interstitial hydrogen near the interface between SiO2 and Si(001), on the a-SiO2 side, 2.7 Å from interface 1, bonds: 1 O at charge +1, 1 Si at charge -1 by HSE06 (remark: one site in one model; shallow levels aren't counted; its depth differs with its charge) -> stable charge state at the Si VBM 1 e, equilibrium charge state at E_F = E_C in Si -1 e